Calculated properties

Ru(0001), with a full layer of H in fcc hollows, surface Ru atom (bonded to 3 H and 9 Ru, and to Si of the adsorbate; 0.1 Å above the adsorbate-free surface's top heavy atom) beside intact adsorbed SiH3(NMe2), coverage 0.99 per nm²
functional: r2SCAN+rVV10
Ru-H bond length (min): 1.86 Å
distance from Ru to its farthest bonded H neighbor: 1.93 Å
shortest Ru–Ru bond length: 2.67 Å
d_max(Ru–Ru): 2.75 Å
d(Ru–Si_ads): 2.86 Å